Simulation summary

rVV10 predicts that C16H4F6P2Se2 in P-1 has an atomic volume of 12.7 Å3/atom.